Simulation summary

Calculations on Cu3Ag3O2 [P1, triclinic] with r2SCAN yield a V/N of 13.0 Å^3/atom.
Calculations on Rb2CrH5 [P4/mmm] with HISS (remark: not the ground state) yield a second-order elastic constant C33 of 60.36 GPa, a second-order elastic constant C44 of 15.62 GPa, a largest atomic spin magnetic moment of 2.421 μB, a Poisson's ratio (Voigt–Reuss–Hill average) of 0.217, a polycrystalline P-wave velocity of 3.886 km/s and a v_t (polycrystal) of 2.337 km/s.
Calculations on SrCaZrPbO6 [R3, rhombohedral] (ε_[1-100] = +1.6%, uniaxial) with MACE-MPA-0 (machine-learned potential) yield a strain energy per atom of 1.790 meV/atom and a uniaxial normal stress (compression negative) of 2.465 GPa.
Calculations on Ba4CaTe5 [I4/mmm] (+2.4% biaxial strain in the (110) plane, other dimensions held) with HSE06 (remark: without LO-TO splitting) yield a top zone-centre optical mode of 151 cm⁻¹.